At the r²SCAN level, an erbium substitutional on carbon in 4H-silicon carbide (P6_3mc, #186) (polytype 4H, site C(k), defect charge +3, Er off-site after relaxation, similar to interstitial + adjacent vacancy) shows a distance from Er to Si (the 3rd to 4th nearest Si among the neighbors of Er and of its starting site) of 2.74 Å and a stretching force constant between Er and Si (the 3rd to 4th nearest Si among the neighbors of Er and of its starting site) of 6.2 eV/Å².